Simulation summary

NaLiSc2S4 [#156] was studied in HSE06, where its calculated direct band gap equals 3.452 eV. Within SCAN+rVV10, Pb4AtI7 [#8] is found to have a calculated direct band gap of 2.358 eV. Ca5B3O9F [#8] (+4.5% shear, axes [100] and [010]) was studied in HSE06, where its calculated direct band gap equals 6.031 eV and its median of the energy distribution of optical transitions equals 12.39 eV. phosphorus trifluoride (PF3) [#40] was studied in SG4, where its calculated direct band gap equals 5.923 eV. Within PBEsol+D3(BJ), CH7Ga3O [#2] ((010) plane strained biaxially by -1.2%) is found to have a calculated direct band gap of 2.646 eV. HfPd2Se6 [#12] ((010) plane strained biaxially by +2%) was studied in HSE06, where its calculated direct band gap equals 1.105 eV. Within B3PW91, B1 magnesium selenide (at 2 GPa) is found to have a calculated direct band gap of 4.138 eV. As measured, MgSe (zinc blende, F-43m) at ambient pressure has a band gap of 4.05 eV (300 K). Within r2SCAN0, Mg4Zn3CdSe8 [C2] (+4.5% uniaxial strain along [001]) is found to have a calculated direct band gap of 3.693 eV.